First-principles data

isolated Nb atom on a suspended pristine GaSe monolayer
functional: RPBE on r2SCAN+rVV10 geometries
remark: not checked against measurements; the top is a crossing of two electronic states; a trap on the path costs more to leave; the highest hop lies on one face, not in the crossing
barrier to pass through the sheet from where it lands: 0.06 eV

cubic Zr3Al in Pm-3m, cubic, complex of one Al atom on an Zr site and one Zr vacancy
functional: RPBE + transition-state theory with r2SCAN vibrations
remark: the same calculation in r2SCAN missed its lab check on diffusion in compounds
log10 of the defect's own diffusion coefficient in cm²/s at 300 °C: -10.9